According to r2SCAN, TlLuSe$_2$ [R$\bar{3}$m, No. 166] has an electronic part of the relative permittivity at the r²SCAN level of 7.42.

According to r2SCAN, Ca$_2$B$_2$O$_5$ [P2$_1$/c, No. 14] has an electronic part of the relative permittivity at the r²SCAN level of 2.80.

According to r2SCAN, Cs$_2$AgYF$_6$ [Fm$\bar{3}$m, No. 225] has an electronic part of the relative permittivity at the r²SCAN level of 2.35.

At the r2SCAN level, sulvanite-type Cu3TaS4 [P-43m] shows an electronic part of the relative permittivity at the r²SCAN level of 5.97.